Fe2In2O7 (Fd-3m)
functional: DFT-r2SCAN
computed band gap: 0.36 eV

IrSi2 (P4/mbm)
functional: DFT-r2SCAN
formation energy: -0.52 eV per atom

Ni9Pd2B10 (C2/m)
functional: DFT-PBEsol
formation energy: -0.28 eV per atom

Ba23YBiTh7S56 (Cm)
functional: r²SCAN+rVV10
volume: 28.1 Å³ per atom